DFT results

NiZn2Al6 [P-62m, No. 189], (10-10) facet, 17.9 Å film
functional: HSE06
computed VBM–CBM gap: 0.0 eV

MnNi2Ga3 [P4/mmm, No. 123], (110) facet, 7.7 Å film
functional: HSE06
E_vac − E_F: 4.6 eV

BaMnRuP2 [I-4m2, No. 119], (100) facet, 5.8 Å film
functional: PBEsol+DMFT
maximum PM-phase persistent d-shell moment: 3.152 Bohr magnetons
largest instantaneous d-shell moment m_inst: 3.362 Bohr magnetons

CdSn3Se4 [R-3m, No. 166]
functional: r2SCAN
average volume per atom: 26 Å³ per atom

Hf3ZrO8 [P-42m]
functional: HSE06
remark: doubtful: the cell and its end members may not have kept one structure
energy of mixing ΔE_mix (reference states: ZrO2 and HfO2, both in space group P4/nbm): 0.238 meV per atom

ScCuSeS [Cm, No. 8]
functional: HSE06
E_form: -1.4 eV atom⁻¹

PbAl2ZrO6 [R3], neutral Zr-on-Pb antisite, 70-atom cell, from the pure elements
functional: LDA
remark: doubtful: it includes the strain energy of another functional's geometry
defect formation enthalpy ΔH_f: -1.0 eV

In4AlAsSb4 [Imm2, No. 44]
functional: HISS
computed VBM–CBM gap: 0.8 eV

Hf2Zr3S7Se3 [Cm], sheet, 1 layer
functional: rVV10
IP: 6.1 eV

Ru2B3 [P63/mmc, No. 194], point defect Cr_Ru, 1 in 16
functional: PBEsol
substitution energy: 0.0 eV

Sc2IrCo3 [R-3m], neutral Sc vacancy, 24-atom cell
functional: r2SCAN
average outward relaxation of the first-neighbor shell around the defect: -0.050 Å
maximum host-atom displacement: 0.277 Å

GeAsF5 [P1, No. 1]
functional: r²SCAN+rVV10
crystallographic density D_x: 3.821 g/cc
mean nearest-neighbour distance: 1.824 Å
cell parameter along the b axis: 6.550 Å
c: 7.261 Å
average distance d_avg from As to the 5 nearest atoms: 2.071 Å

Fe2CoGe [P4/mmm], neutral Fe vacancy, 32-atom cell, from the pure elements
functional: PET-OMat-S (machine-learned potential)
defect formation enthalpy ΔH_f: 1.1 eV

Zr2Nb2WC5 [Cm], neutral W-on-Nb antisite (site 2 of 2), 30-atom cell, from the pure elements
functional: PBEsol
defect formation enthalpy ΔH_f: 1.2 eV

V3Ga2N [P4132, No. 213]
functional: PET-MAD-S 1.6 (machine-learned potential)
E_form: -0.7 eV atom⁻¹

MnCr2S4 [P-1, No. 2], point defect Mn_i×, 28-atom cell, from the pure elements
functional: HSE06
remark: doubtful: it includes the strain energy of another functional's geometry
defect formation enthalpy ΔH_f: 1.5 eV

heazlewoodite-type Ni3Se2, (0001) facet, 9.5 Å film
functional: HSE06
E_vac − E_F: 5.4 eV

Ta2W5MoN8 [P1, No. 1]
functional: PBEsol
mean density of states in a window of roughly ±0.4 eV centred on E_F: 0.442 states/eV per atom

CrPdAu2 [P4/mmm, No. 123]
functional: HSE06
transverse elastic wave velocity in the polycrystal: 1.819 km s⁻¹
elastic Debye temperature θ_D: 239.7 K

YNiZnSi2 [I-4m2, No. 119]
functional: PBEsol+DMFT
maximum PM-phase persistent d-shell moment: 0.026 Bohr magnetons
largest instantaneous d-shell moment m_inst: 0.955 Bohr magnetons
mass enhancement m*/m: 1.080

TiGeO4 [Cmmm, No. 65]
functional: DSH
computed largest gap near E_F: 3.904 eV
computed HOMO-LUMO gap: 3.904 eV

Cd3Hg3S2Te4 [Pm, No. 6], point defect V_Te× (site 2 of 4), 24-atom cell, from the pure elements
functional: HSE06
remark: doubtful: it includes the strain energy of another functional's geometry
defect formation enthalpy ΔH_f: 1.7 eV

Mg3Pd, (11-20) film, about 12 Å thick, with Cd for the outermost Mg
functional: r2SCAN
E_vac − E_F: 4.2 eV

Na2Li2NpO5 [Cm]
functional: r2SCAN
Hill shear modulus: 38.38 GPa
VRH Young's modulus: 96.26 GPa
highest Gamma-point phonon wavenumber of the calculated cell: 687.3 cm⁻¹
largest atomic spin magnetic moment: 0.960 Bohr magnetons
energy of mixing ΔE_mix (reference states: Na4NpO5 and Li4NpO5, both in space group I4/m): 26.24 meV per atom
polycrystalline Poisson's ratio ν (Hill average): 0.254

CrAl12, (001) film, about 8 Å thick, with Ga for the outermost Al
functional: PBEsol
mean nearest-neighbour distance: 2.622 Å
thickness excluding van der Waals radii: 6.328 Å
distance from a substituent to the closest unsubstituted atom of the slab: 2.625 Å

4H-SiC, point defect Se_Si (site 2 of 2), 1 in 16
functional: r2SCAN
cell parameter a: 3.094 Å
c: 10.25 Å
average of the 4 shortest interatomic distances from the doping site: 2.118 Å
per-atom volume change ΔV/V_0: 2.914 %

Zr2TaMoC4 [R3m, No. 160], (11-20) facet, 4.8 Å film
functional: r2SCAN
E_vac − E_F: 3.6 eV

BaPdAg2 [R-3m], (11-20) surface, 6.9 Å film
functional: HLE17
E_vac − E_F: 3.6 eV

HfTi4MoN6 [C2/m, No. 12], point defect V_N× (next to 2 Hf and 4 Ti), 36-atom cell
functional: HSE06
mean density of states in a window of roughly ±0.4 eV centred on E_F: 0.304 states/eV per atom

HgZnSeTe [P-4m2, No. 115], point defect Li_Zn (next to 4 Se), 1 in 8
functional: HSE06
remark: doubtful: it includes the strain energy of another functional's geometry
substitution energy: 0.0 eV

GeSiO4 [P-421m, No. 113], point defect V_Si×, 24-atom cell, from the pure elements
functional: r2SCAN
defect formation enthalpy ΔH_f: 15.2 eV

HfTi3Ni3Si5 [Pm, No. 6], point defect Si_Ti× (next to 3 Ni, 7 Si and 2 Ti), 24-atom cell
functional: r²SCAN+SOC
remark: doubtful: a label or description may not fit the structure that was computed
mean density of states in a window of roughly ±0.4 eV centred on E_F: 0.540 states/eV per atom